Computed values

The reaction OH(surface) + HBr(g) → Br(surface) + H2O(g) on rearranged model of amorphous InGaZnO₄ with OH termination in which bromine replaces 0.9 OH groups per square nanometer (1.16 nm² cell) was studied in rev-vdW-DF2//r²SCAN+rVV10 (remark: not checked against measurements; one patch of a glass that a learned potential made), where its mean reaction energy (from zero up to this coverage) equals -1.11 eV.